Calculated properties

NbTaO$_{5}$ [No. 107] / SevenNet-l3i5+D3(BJ) (machine-learned potential) / volume: 19.3 Å³/atom
MoWS4, sheet / DFT-PBE / energy of formation: -0.89 eV/atom
HfLaKO$_{4}$ [No. 129] / mBJ / theoretical smallest direct gap: 4.341 eV
MnPd$_{2}$Co$_{2}$ [No. 160], biaxial ε$_{∥}$ = +2.4%, (0001) plane / DFT-PBEsol (remark: doubtful) / net moment: 1.53 μB/atom
In$_{4}$Te$_{2}$SeS [No. 119], (001)-plane biaxial strain: +4.5%, cell clamped out of plane / DFT-PBEsol / theoretical band gap: 0.00 eV
orthorhombic barium titanium oxide, under uniaxial strain of +3% in the [010] direction, other dimensions fixed / PET-OMat-S (machine-learned potential) / lowest optical phonon at the zone centre (negative if imaginary): 60.19 cm⁻¹
hafnium zirconate (HfZrO$_{4}$) [No. 7], biaxial ε$_{∥}$ = -1.6%, (001) plane / CHGNet 0.3.0 (machine-learned potential) / energy relative to the unstrained cell: 6.419 meV/atom / mean in-plane stress, positive in tension: -5.656 GPa
PdPtGeSi [No. 11], biaxial ε$_{∥}$ = +0.5%, (100) plane / TPSS / volume: 15.7 Å³/atom
tetragonal tungstic oxide [No. 129], (001)-plane biaxial strain: +1.6%, cell clamped out of plane / HSE06@PBE / theoretical band gap: 2.17 eV; vs observed: unstrained WO3 (P21/c): band gap 2.7 eV (indirect)
Zn$_{3}$Mn [No. 221] / LAK (remark: not the ground state) / net moment: 0.86 μB/atom
Hf$_{2}$GeSiO$_{8}$ [No. 119] / MACE-MPA-0+D3(BJ) (machine-learned potential) / energy of formation: -3.13 eV/atom
AgAsO$_{2}$ [No. 5], +1% strain applied along the [001] axis / DFT-PBEsol / static permittivity: 9.1